{"compound": "Ta3Bi2S6", "space_group": "P6_3/mcm", "system": "r2SCAN-relaxed structure", "method": "GGA-PBEsol", "mean Fermi velocity [×10⁵ m/s]": 4.34}
{"compound": "Cu4Pd", "space_group": "P4_2/m", "system": "r2SCAN-relaxed structure", "method": "r2SCAN + spin-orbit coupling", "mean Fermi velocity [×10⁵ m/s]": 8.09}
{"compound": "Ga4Ti2Zr", "space_group": "I4/mmm", "system": "r2SCAN-relaxed structure", "method": "LAK", "mean Fermi velocity [×10⁵ m/s]": 4.43}
{"compound": "ScAuAl", "space_group": "P-62c", "system": "r2SCAN structure", "method": "LAK", "mean Fermi velocity [×10⁵ m/s]": 4.64}